DFT results

compound, symmetry, system, experiment, method, remark, surface energy [J m-2]
Ba2O, P-3m1, (01-13) surface, -, r²SCAN+rVV10, -, 0.54
orthorhombic Ca3SnSe4(021) slab, "Cmmm, orthorhombic", -, -, r2SCAN, -, 0.37
Mg4NiV3P16O48, P-1, (100) surface, -, r²SCAN+U, may be polar, 0.88
tetragonal YHf2Re6(213) slab, "I4_1/amd, tetragonal", -, -, r2SCAN, -, 2.81
GaAs, P42/mnm, (100) surface, "GaAs (F-43m): surface energy 0.73 J/m² (single crystal, (110) face, indentation bend fracture)", r2SCAN, -, 0.46
monoclinic Bi3Mn2SbS8(001) slab, "Cm, monoclinic", alternative termination, -, r²SCAN+rVV10, -, 0.33
monoclinic TaW2Co2NiB3(110) slab, "P2_1/c, monoclinic", NSP calculation, -, r2SCAN, -, 3.63
ZnAlAsTe, P-421m, (110) surface, -, r2SCAN, -, 0.55
WN2, Fd-3m, (311) surface, -, r²SCAN+rVV10, may be polar, 1.47
tetragonal Sr3Sn4Se(310) slab, "I4/mcm, tetragonal", -, -, r²SCAN+rVV10, -, 0.73
trigonal Ac2Ti3O9(10-10) slab, "P-3m1, trigonal", -, -, r2SCAN, -, 1.06
tetragonal thallium indium telluride(110) slab, -, -, -, r2SCAN, may be polar, 0.45
orthorhombic Mg5Ag9(001) slab, "Pmma, orthorhombic", alternative termination, -, r2SCAN, -, 0.89
triclinic Bi12RhTa2ReO28(100) slab, "P1, triclinic", -, -, r2SCAN, may be polar, 0.65
monoclinic BeAl2SnN4(100) slab, "Cm, monoclinic", -, -, r2SCAN, may be polar, 2.69
CdRh2S4, Fd-3m, "(100) surface, another cut", -, r2SCAN, may be polar, 1.05